Calculated properties

## wurtzite ZnO (space group P63mc), v_{Zn}-Mg_{Zn} pair, charge -1, spin 1/2, about Cs symmetry, nucleus: Zn with 4 O at 1.92 to 2.01 Å, 2.01 Å from the atom with the most spin
PBEsol on HSE06 geometries results
quadrupole coupling eQVzz/h of ⁶⁷Zn: 8.55 MHz
net spin on the atom (in its Voronoi cell): 0.016 electrons

## InGaZnO4 (space group P2/m), Zn_{Ga}-Zn_{Ga} pair, Ga and Zn ordered in rows, charge +1, spin 3/2, about Cs symmetry, nucleus: Zn with 4 O at 1.95 to 2.00 Å, part of the defect, 2.52 Å from the atom with the most spin
HSE results
quadrupole coupling eQVzz/h of ⁶⁷Zn: 4.93 MHz
field-gradient asymmetry η: 0.59
net spin on the atom (in its Voronoi cell): 0.010 electrons
net s spin on the atom (in its PAW sphere): -0.006 electrons
net p spin on the atom (in its PAW sphere): -0.005 electrons
net d spin on the atom (in its PAW sphere): 0.021 electrons